Simulation summary

HSE06 gives the (100) surface of RhPdAs (space group P4/nmm) (3.9 Å film) a density of states within about 0.2 eV of the Fermi level of 0.312 states/eV per atom.
PBEsol predicts that the (110) surface of Ca2LaNi (space group P4mm) (5.0 Å film) has a density of states within about 0.2 eV of the Fermi level of 1.011 states/eV per atom.
r2SCAN predicts that VMo3 (space group No. 225) has a density of states within about 0.2 eV of the Fermi level of 0.512 states/eV per atom and a mean Fermi velocity of 6.643 10⁵ m/s.
r²SCAN+rVV10+SOC gives a SrLa4Se5(1 1 0) slab (space group No. 139) (12.1 Å thick) a density of states within about 0.2 eV of the Fermi level of 0.548 states/eV per atom.
r²SCAN+SOC predicts that a CaLa2P(11-20) slab (space group No. 166) (4.0 Å thick) has a density of states within about 0.2 eV of the Fermi level of 1.436 states/eV per atom.
r2SCAN predicts that a (101) slab of ScZrSe (approximately 10 Å thick, indexed in the ordered unit cell, with Y on the outermost Sc sites) has a density of states within about 0.2 eV of the Fermi level of 0.832 states/eV per atom.
HSE06 gives an Ir3Ge(1 0 1) slab (space group No. 140) (8.8 Å thick) a density of states within about 0.2 eV of the Fermi level of 0.445 states/eV per atom.
HSE03 predicts that a (10-10) slab of Ta2Fe3Co (approximately 12 Å thick, indexed in the ordered unit cell, with Ru on the outermost Fe sites) has a density of states within about 0.2 eV of the Fermi level of 0.670 states/eV per atom, a spin polarisation near the Fermi level of 19.42 % and a largest spin moment on one atom of 3.067 μB.
r2SCAN predicts that a (001) slab of Fe2PdNi6 (approximately 7 Å thick, indexed in the ordered unit cell, with Co on the outermost Ni sites) has a density of states within about 0.2 eV of the Fermi level of 0.955 states/eV per atom, a spin polarisation near the Fermi level of -69.87 % and a largest spin moment on one atom of 3.053 μB.
MS0 gives a BaAgSi(11-20) slab (space group No. 194) (10.9 Å thick) a density of states within about 0.2 eV of the Fermi level of 0.766 states/eV per atom.
HSEsol gives a Ti3PdNi2(1 0 1) slab (space group No. 123) (10.8 Å thick) a density of states within about 0.2 eV of the Fermi level of 0.589 states/eV per atom.
v2-sregTM gives Pd2In3 (space group No. 127) a density of states within about 0.2 eV of the Fermi level of 0.366 states/eV per atom.